DFT results

Formula & Symmetry & Functional & Remark & Mixing enthalpy with respect to P2/m Rb2KInBr4 and P2/m Rb2KInI4 [meV per atom] \\
\hline
Rb2KInI2Br2 & P2/m & optB88-vdW & doubtful: it includes the strain energy of another functional's geometry & 16.02 \\